Simulation summary

α-cristobalite SiO2(101) with 2.4 OSiMe3 and 2.4 OH per nm², C atom (in a molecule with no bond to the surface; bonded to 3 H and C) of intact adsorbed EtOH, coverage 0.61 per nm² by HSE06 ΔSCF on r2SCAN+rVV10 geometries (remark: not checked against measurements; one of several forms of this termination) -> core-level C 1s binding-energy shift (relative to C bonded to 3 H and C in gaseous EtOH) -0.90 eV
adsorbate-free Ru(0001), C atom (in C5H4; bonded to 2 C, and to 3 Ru of the surface) of the adsorbed product of the step C5H5* → C5H4* + H* (earlier: Cp is adsorbed alone), areal coverage of 0.99 per square nanometer by r2SCAN ΔSCF on r2SCAN+rVV10 geometries (remark: not checked against measurements; the product may have lower forms) -> core-level C 1s binding-energy shift (relative to C bonded to H and 2 C in gaseous CpH, 1.35 and 1.46 Å from its heavy neighbours, after adding the adsorbate-free surface's work function) -1.54 eV, initial-state part of the C 1s shift (relative to C bonded to H and 2 C in gaseous CpH, 1.35 and 1.46 Å from its heavy neighbours, after adding the adsorbate-free surface's work function) 2.16 eV, final-state (screening) part of the C 1s shift (relative to C bonded to H and 2 C in gaseous CpH, 1.35 and 1.46 Å from its heavy neighbours, after adding the adsorbate-free surface's work function) -3.70 eV
hydroxylated (-111) surface of monoclinic HfO2 with 2.3 terminal and 2.3 bridging OH groups per nm², C atom (bonded to 2 H, C and I) of intact adsorbed EtI, areal coverage of 0.76 per square nanometer by r2SCAN ΔSCF on r2SCAN+rVV10 geometries (remark: not checked against measurements) -> core-level C 1s binding-energy shift (relative to C bonded to 2 H, C and I in gaseous EtI) -0.83 eV, initial-state part of the C 1s shift (relative to C bonded to 2 H, C and I in gaseous EtI) 0.39 eV, final-state (screening) part of the C 1s shift (relative to C bonded to 2 H, C and I in gaseous EtI) -1.22 eV
amorphous Al2O3 surface with OH at an areal density of 7.2 nm⁻², C atom (bonded to N and 3 C) of intact adsorbed tBuNH2, areal coverage of 0.90 per square nanometer by PBEsol ΔSCF on r2SCAN+rVV10 geometries (remark: not checked against measurements; one small patch, and a learned potential made the glass; the surface is metastable, as it has a lower form) -> core-level C 1s binding-energy shift (relative to C bonded to N and 3 C in gaseous tBuNH2) 0.46 eV
pristine p(2×2)-reconstructed Si(100) with buckled dimers, C atom (bonded to 3 H and C; one of 2 alike) of intact adsorbed HNEt2, areal coverage of 0.85 per square nanometer by r2SCAN ΔSCF on r2SCAN+rVV10 geometries (remark: not checked against measurements) -> core-level C 1s binding-energy shift (relative to C bonded to 3 H and C in gaseous HNEt2) 0.12 eV, initial-state part of the C 1s shift (relative to C bonded to 3 H and C in gaseous HNEt2) 1.72 eV, final-state (screening) part of the C 1s shift (relative to C bonded to 3 H and C in gaseous HNEt2) -1.60 eV
bare Mo(110), C atom (bonded to H and 2 C, and to Mo of the surface; C-C 1.43 to 1.45 Å, C-surface Mo 2.55 Å; one of 3 alike) of intact adsorbed benzene, coverage 0.89 per nm² by RPBE ΔSCF on r2SCAN+rVV10 geometries (remark: not checked against measurements) -> core-level C 1s binding-energy shift (relative to C bonded to H and 2 C in gaseous C6H6, after adding the adsorbate-free surface's work function) -1.26 eV
bare NiAl(110) surface, C atom (bonded to H and 2 C; one of 4 alike) of intact adsorbed MgCp2, areal coverage of 1.08 per square nanometer by r2SCAN ΔSCF on r2SCAN+rVV10 geometries (remark: not checked against measurements; partly dissociated, with a bond stretched by over 18%) -> core-level C 1s binding-energy shift (relative to C bonded to H, 2 C and Mg in gaseous MgCp2, after adding the adsorbate-free surface's work function) -1.26 eV, initial-state part of the C 1s shift (relative to C bonded to H, 2 C and Mg in gaseous MgCp2, after adding the adsorbate-free surface's work function) 1.39 eV, final-state (screening) part of the C 1s shift (relative to C bonded to H, 2 C and Mg in gaseous MgCp2, after adding the adsorbate-free surface's work function) -2.65 eV
clean amorphous InGaZnO4 surface, C atom (bonded to 3 H and Zn, and to Zn of the surface) of intact adsorbed ZnMe2, areal coverage of 0.86 per square nanometer by PBEsol ΔSCF on r2SCAN+rVV10 geometries (remark: not checked against measurements; one small patch, and a learned potential made the glass; at best metastable, as a reacted form is lower) -> core-level C 1s binding-energy shift (relative to C bonded to 3 H and Zn in gaseous ZnMe2) 0.56 eV
bare RuAl(110) surface, C atom (in C12H13Ru; bonded to H and 2 C, and to Ru of the surface; one of 2 alike) of reacted (benzene)(1,3-cyclohexadiene)ruthenium (split into C12H13Ru (on Al and Ru) and H (on Ru)), areal coverage of 1.00 per square nanometer by RPBE ΔSCF on r2SCAN+rVV10 geometries (remark: not checked against measurements; other products may be lower) -> core-level C 1s binding-energy shift (relative to C bonded to H, 2 C and Ru in gaseous Ru(C6H6)(chd), 1.42, 1.42 and 2.21 Å from its heavy neighbours, after adding the adsorbate-free surface's work function) -1.45 eV
bare TiN(100) surface, C atom (bonded to 3 H and Si; one of 3 alike) of intact adsorbed SiMe3(NMe2), areal coverage of 0.86 per square nanometer by RPBE ΔSCF on r2SCAN+rVV10 geometries (remark: not checked against measurements; the hole is probably overscreened in this small cell) -> core-level C 1s binding-energy shift (relative to C bonded to 3 H and Si in gaseous SiMe3(NMe2), after adding the adsorbate-free surface's work function) -1.44 eV
adsorbate-free Ir(111), C atom (bonded to O and 2 C, and to Ir of the surface; C-O 1.40 Å, C-C 1.49 to 1.51 Å, C-surface Ir 2.18 Å) of intact adsorbed acetylacetone (enol), areal coverage of 0.98 per square nanometer by RPBE ΔSCF on r2SCAN+rVV10 geometries (remark: not checked against measurements) -> core-level C 1s binding-energy shift (relative to C bonded to O and 2 C in gaseous Hacac, 1.25, 1.43 and 1.50 Å from its heavy neighbours, after adding the adsorbate-free surface's work function) -2.12 eV